Calculated properties

Fe8Ir (110) [I4/mmm, tetragonal] / r2SCAN meta-GGA / E_surf 2.50 J m-2
Fe3Pd4Cu (111) [P4/mmm, tetragonal] / r2SCAN meta-GGA / E_surf 1.88 J m-2
Sm2PtGe2 (20-1) [C2/m, monoclinic] / r2SCAN meta-GGA / E_surf 0.85 J m-2
Ti4Sn (105) [Imma, orthorhombic] / r2SCAN meta-GGA / E_surf 1.72 J m-2
Mn6Fe7 (201) [C2/m, monoclinic] / r2SCAN meta-GGA / E_surf 2.11 J m-2
Rb2KScF6 [I4/m], (100) surface / r2SCAN meta-GGA / E_surf 0.38 J m-2
ScGaO3 (100) [C2/m, monoclinic] / r2SCAN meta-GGA / E_surf 0.68 J m-2
(HI)(I2) [P-1, triclinic], (010) face / r2SCAN+rVV10 / E_surf 0.14 J m-2